With r²SCAN, we obtain for the 13 O atoms (those within 4 Å of the defect) at an O vacancy holding one H (charge +1; as H on metal; the missing O was bonded to 1 In, 1 Ga and 2 Zn; nearest metals Zn at 2.1 Å, Ga at 2.1 Å, In at 2.1 Å, Zn at 2.3 Å and Zn at 3.3 Å) in InGaZnO4 in the amorphous phase (remark: not checked against measurements; a learned potential made the glass; without the cell's charged background, about 0.2 eV higher per unit of positive charge) a mean O 1s ΔBE (initial state, same atoms, defective minus defect-free) of 0.08 eV.